Q: What does r2SCAN meta-GGA give for recoil-free γ-ray resonance absorption by iridium-193 in SrScIr₄ [F4̄3m]?
A: The δIS (Ir, rel. to Ir metal) is 1.15 mm/s.